Computed values

compound & symmetry & functional & incompressibility [GPa] \\
\hline
AlYSc₂O₆ & Cm, No. 8 & MACE-MPA-0 (machine-learned potential) & 77 \\
Cd₂Zr & Fd3̄m, No. 227 & PET-OMat-S (machine-learned potential) & 87 \\
CdPbS₂ & P4/mmm, No. 123 & MACE-MPA-0 (machine-learned potential) & 54 \\
MgOsYLa & F4̄3m, No. 216 & PET-MAD-S 1.6 (machine-learned potential) & 61 \\